- LiTbAl<sub>6</sub> (Fm-3m): DFT (r2SCAN) ΔH<sub>f</sub> -0.21 eV atom⁻¹